DFT results

formula & symmetry & functional & result \\
\hline
C5H9BCl3CuNO3 & #9 & r²SCAN+rVV10 & ⟨q_Bader⟩(Cl) -0.64 e \\
Sr2Rh4BiSb3 & #115 & DFT (r2SCAN) & ⟨q_Bader⟩(Sr) 1.42 e; ⟨q_Bader⟩(Rh) -0.75 e; ⟨q_Bader⟩(Bi) 0.16 e; ⟨q_Bader⟩(Sb) 0.00 e \\
NaLi2CuH4 & #121 & DFT (r2SCAN) & ⟨q_Bader⟩(Na) 0.83 e; ⟨q_Bader⟩(Li) 0.87 e; ⟨q_Bader⟩(Cu) 0.11 e; ⟨q_Bader⟩(H) -0.67 e \\
Fe2TaTe3 & P21/m & r²SCAN+rVV10 & ⟨q_Bader⟩(Fe) 0.22 e; ⟨q_Bader⟩(Ta) 1.20 e; ⟨q_Bader⟩(Te) -0.55 e \\
TcCl2F2 & #71 & r²SCAN+rVV10 & ⟨q_Bader⟩(Tc) 1.91 e; ⟨q_Bader⟩(Cl) -0.34 e; ⟨q_Bader⟩(F) -0.62 e \\
NaBa2Nb5O15 & P4bm & DFT (r2SCAN) & ⟨q_Bader⟩(Na) 0.91 e; ⟨q_Bader⟩(Ba) 1.66 e; ⟨q_Bader⟩(Nb) 2.88 e; ⟨q_Bader⟩(O) -1.24 e \\
CaSe2O6 & #14 & DFT (r2SCAN) & ⟨q_Bader⟩(Ca) 1.68 e; ⟨q_Bader⟩(Se) 2.54 e; ⟨q_Bader⟩(O) -1.13 e \\
Rh4IrPd & #123 & DFT (r2SCAN) & ⟨q_Bader⟩(Rh) 0.04 e; ⟨q_Bader⟩(Ir) -0.10 e; ⟨q_Bader⟩(Pd) -0.07 e \\
Sr2IrZn2 & #12 & DFT (r2SCAN) & ⟨q_Bader⟩(Sr) 1.29 e; ⟨q_Bader⟩(Ir) -1.68 e; ⟨q_Bader⟩(Zn) -0.45 e \\
CeInCl4 & #15 & r²SCAN+U & ⟨q_Bader⟩(Ce) 2.12 e; ⟨q_Bader⟩(In) 0.81 e; ⟨q_Bader⟩(Cl) -0.73 e \\
Hf4C3N & R-3m & DFT (r2SCAN) & ⟨q_Bader⟩(Hf) 2.08 e; ⟨q_Bader⟩(C) -2.14 e; ⟨q_Bader⟩(N) -1.91 e \\
MnGaF5 & #71 & r²SCAN+U & ⟨q_Bader⟩(Mn) 1.69 e; ⟨q_Bader⟩(Ga) 2.24 e; ⟨q_Bader⟩(F) -0.79 e \\